{"formula": "tetragonal PdRh₂Ga₃", "sg": "P4/mmm, tetragonal", "xc": "PET-OMat-S (machine-learned potential)", "atomic volume [Å³/atom]": 14.4}
{"formula": "tetragonal Zr₃PdZn₂", "sg": "P4/mmm, tetragonal", "xc": "PBEsol+DMFT", "largest long-lived d-shell local moment in the paramagnetic state [μ_B]": 0.033, "largest unscreened (instantaneous) d-shell local moment [μ_B]": 0.800, "m*/m_band": 1.007}